Calculated properties

* an O vacancy near the interface of HfO2/SiO2 on Si0.5Ge0.5(001) strained to Si, 0.3 Å into the Si0.5Ge0.5 from interface 1, the upper (001) face of Si0.5Ge0.5 against SiO2, total charge 0, reaction: Si-Si + HF → Si-F + H-Si: RPBE (remark: one path at one site in one model; an end point may not be fully relaxed; the path dips below its start; not checked against measurements) energy of the reaction-path starting point relative to the neutral site and HF at infinite separation 1.00 eV
* regular Si-O bond near the interface of SiO2 on the polar faces of 4H-SiC, 1.7 Å into the amorphous SiO2 from interface 1, the Si face, (0001), of 4H-SiC against SiO2, total charge 0, reaction: among the atoms of Si-O + HF, a step that breaks F-H and forms Si-F and O-H: r²SCAN (remark: one path at one site in one model; not checked against measurements) energy of the reaction-path starting point relative to the neutral site and HF at infinite separation 0.30 eV, EFS − E(site⁰) − E(HF, gas) 1.20 eV
* a regular Si-N bond near the interface of Si3N4 on the polar faces of Al0.25Ga0.75N, 1.1 Å into the amorphous Si3N4 from interface 2, the N face, (000-1), of Al0.25Ga0.75N against Si3N4, total charge 0, reaction: Si-N + HF → Si-F + H-N: r²SCAN (remark: one path at one site in one model; the bonds that change differ from those named; may include a change elsewhere in the stack; not checked against measurements) energy of the reaction-path starting point relative to the neutral site and HF at infinite separation -0.50 eV, transition-state energy relative to the isolated neutral site and gas-phase HF 2.63 eV, EFS − E(site⁰) − E(HF, gas) -0.85 eV
* unbroken Si-O bond near the interface of monoclinic HfO2(001) on top of amorphous SiO2, 0.6 Å into the amorphous SiO2 from interface 1, total charge 0, reaction: Si-O + HF → Si-F + H-O: HSE (remark: one path at one site in one model; the bonds that change differ from those named; an end point may not be fully relaxed; not checked against measurements) energy of the reaction-path starting point relative to the neutral site and HF at infinite separation -0.28 eV, transition-state energy relative to the isolated neutral site and gas-phase HF 1.51 eV, EFS − E(site⁰) − E(HF, gas) 0.44 eV
* an O vacancy near the interface of SiO2 on Si0.75Ge0.25(001) strained to Si, 2.0 Å into the amorphous SiO2 from interface 1, total charge 0, reaction: Si-Si + HF → Si-F + H-Si: HISS (remark: one path at one site in one model; may include a change elsewhere in the stack; not checked against measurements) energy of the reaction-path starting point relative to the neutral site and HF at infinite separation -0.06 eV, transition-state energy relative to the isolated neutral site and gas-phase HF 1.13 eV, EFS − E(site⁰) − E(HF, gas) -1.82 eV
* regular Si-O bond near the interface of amorphous SiO2 on β-Ga2O3(-201), 1.7 Å into the amorphous SiO2 from interface 1, total charge 0, reaction: Si-O + HF → Si-F + H-O: r²SCAN+rVV10 (remark: one path at one site in one model; the bonds that change differ from those named; an end point may not be fully relaxed; the reactants have a lower arrangement; not checked against measurements) energy of the reaction-path starting point relative to the neutral site and HF at infinite separation -0.27 eV